Formula & Symmetry & Theory & Remark & Result & measured \\
\hline
β-quartz SiO$_{2}$ & - & non-SCC DFTB (tight binding) & - & energy relative to the P3221 structure 3.51 meV/atom & - \\
trigonal Te & P3121 & PBEsol & - & energy relative to the P3221 structure 0.00 meV/atom & - \\
alpha-quartz GeO2 & P3121 & MACE-MPA-0 (machine-learned potential) & - & energy relative to the P3221 structure 0.00 meV/atom & - \\
Se & R-3 & LDA & - & energy relative to the P3221 structure 40.72 meV/atom; shear modulus (Hill average) 21.21 GPa; Young's modulus (Hill average) 51.14 GPa; Poisson's ratio (Hill average) 0.206 & Se (P3121): shear modulus 9 GPa; Se (amorphous): Young's modulus 10.3 GPa (293 K), Poisson's ratio 0.315 (ultrasonic sound velocity) \\
cinnabar HgTe & P3121 & PBE+D3(BJ) & doubtful: it includes the strain energy of another functional's geometry & energy relative to the P3221 structure -0.49 meV/atom & - \\
rock-salt HgS & Fm$\bar{3}$m, cubic & PET-OMat-S (machine-learned potential) & doubtful: it includes the strain energy of another functional's geometry & energy relative to the P3221 structure 164.5 meV/atom & - \\